## TaW<sub>2</sub>S<sub>6</sub> (space group Cm, No. 8), nanosheet, 1 layer
r2SCAN+D3(BJ) results
electronic density of states near the Fermi level (within about 0.2 eV): 0.285 states/eV per atom

## Nb4VC2N3 (space group P3m1), neutral N vacancy (site 3 of 3), 40-atom cell, from the pure elements
DFT-HSE06 results
remark: doubtful: it includes the strain energy of another functional's geometry
defect formation energy: 3.27 eV

## Zr<sub>5</sub>BSn<sub>3</sub> (space group P6<sub>3</sub>/mcm, No. 193), Bi at the Sn position (Bi<sub>Sn</sub>), 1 in 12
DFT-PBEsol results
energy of substitution: 0.33 eV

## ordered MoS<sub>1.2</sub>Se<sub>0.8</sub> (space group Cm, No. 8)
PET-MAD-S 1.6+D3(BJ) (machine-learned potential) results
ΔE<sub>f</sub>: -0.94 eV atom⁻¹

## HfFe<sub>4</sub>Ge<sub>6</sub> (space group I-42m, No. 121)
DFT (LDA) results
remark: doubtful: it includes the strain energy of another functional's geometry
ΔE<sub>f</sub>: -0.41 eV atom⁻¹

## tetragonal BeAg2SnSe4 (space group I-4)
PET-OMat-S (machine-learned potential) results
Voigt–Reuss–Hill shear modulus: 17.43 GPa
modulus of elasticity (Hill average): 46.84 GPa
elastic modulus C<sub>11</sub>: 68.04 GPa
elastic modulus C<sub>12</sub>: 43.78 GPa
elastic modulus C<sub>13</sub>: 42.19 GPa
elastic modulus C<sub>33</sub>: 59.37 GPa

## Ga<sub>7</sub>CoN<sub>8</sub> (space group P4/mmm, No. 123), far pair
DFT-PBEsol results
remark: doubtful
total spin magnetic moment of the cell: 0.469 μB
largest atomic spin magnetic moment: 0.219 μB
binding energy E<sub>b</sub> of the defect pair (negative for attraction): 0.463 eV

## UOS(100) surface (space group P4/nmm, No. 129), 9.4 Å film
TASK results
remark: doubtful
work function φ: 4.20 eV